At the WC level, tetragonal HfZr2Au in P4/mmm shows a mean density of states in a window of roughly ±0.2 eV centred on E_F of 0.745 states/eV per atom and a ⟨v_F⟩ of 2.799 10⁵ m/s.
According to OFR2, tetragonal TiNbZn2 in P4/mmm has a mean density of states in a window of roughly ±0.2 eV centred on E_F of 0.649 states/eV per atom and a ⟨v_F⟩ of 3.970 10⁵ m/s.
According to r2SCAN, Pd5Pt in P4/mmm (on the lattice of Pd5Ni) has a mean density of states in a window of roughly ±0.2 eV centred on E_F of 1.905 states/eV per atom.
At the PBEsol+SOC level, cubic Ba2RuZnO6 in Fm-3m (+2% uniaxial strain along [111]) (remark: not the ground state) shows a mean density of states in a window of roughly ±0.2 eV centred on E_F of 0.524 states/eV per atom, a highest spin magnetic moment among all atomic sites of 1.185 μ_B and a largest orbital moment magnitude on any atom of 0.061 μ_B.
At the r2SCAN level, cubic Sc3MgO in Pm-3m (on the lattice of Sc3ZnO) shows a mean density of states in a window of roughly ±0.2 eV centred on E_F of 0.454 states/eV per atom, an orientationally averaged unscreened plasma frequency of 3.058 eV and a direction-averaged ρλ of 19.18 10⁻¹⁶ Ω m².
At the MN15-L level, 1T-VSe2 (+1.6% biaxial strain in the (0001) plane) shows a mean density of states in a window of roughly ±0.2 eV centred on E_F of 0.475 states/eV per atom, a ⟨v_F⟩ of 1.866 10⁵ m/s, a spin polarisation in the vicinity of the Fermi level of 86.53 % and a highest spin magnetic moment among all atomic sites of 1.666 μ_B.
According to HSE06, tetragonal ScTiRh in P4/nmm has a mean density of states in a window of roughly ±0.2 eV centred on E_F of 0.404 states/eV per atom.
According to HSE06, orthorhombic NbMo5 in Cmmm (on the lattice of VMo5) (remark: doubtful: the k-mesh, or the interpolation on it, may be too coarse) has a mean density of states in a window of roughly ±0.2 eV centred on E_F of 0.432 states/eV per atom.